## wurtzite gallium nitride, As incorporated on the N sublattice complexed with Mn incorporated on the Ga sublattice (As_N–Mn_Ga), charge -1, spin 5/2, about C3v symmetry, nucleus: Ga with 4 N at 1.95 to 1.96 Å, 4.64 Å from the atom with the most spin
DFT-HSE06 results
C_Q(⁶⁹Ga): 1.88 MHz
electric field gradient asymmetry parameter: 0.00
Voronoi spin population of the atom: 0.011 electrons
s-orbital spin population in the atom's PAW sphere: 0.005 electrons
p-projected spin magnetization within the atom's PAW sphere: 0.006 electrons